First-principles data

According to ωB97M-V//ωB97X-D3(BJ), the gas-phase dissociative ionization e⁻ + InH2 → InH⁺ + H + 2 e⁻ (remark: not checked against measurements) has a thermochemical threshold energy at 0 K of 9.48 eV. According to B3LYP-D4/C-PCM with no outer waters, aqueous [Ca(OH)2(H2O)6] (distorted dodecahedral, singlet) has a O-H bond length of the most positive H of 0.970 Å, a zero-point energy of 435.6 kJ/mol and a coordination number of Ca of 8. At the RPBE ΔSCF on r2SCAN+rVV10 geometries level, a C atom (bonded to H and C, and to 3 Ru of the surface; one of 2 alike) of intact adsorbed C2H2 on bare (0001)-oriented ruthenium surface (surface concentration Γ = 0.99 nm⁻²) (remark: not checked against measurements) shows a core-level C 1s binding-energy shift (relative to C bonded to H and C in gaseous C2H2, after adding the adsorbate-free surface's work function) of -2.51 eV. According to r²SCAN, a Zn atom (bonded to 4 O at 1.92 to 2.09 Å) in amorphous In-Ga-Zn oxide (In:Ga:Zn = 4:1:1) (defect-free, quenched sample 3) (remark: such values missed their lab check; a learned potential made the glass) has a quadrupole coupling C_Q of ⁶⁷Zn of 23.6 MHz and a field-gradient asymmetry η of 0.57.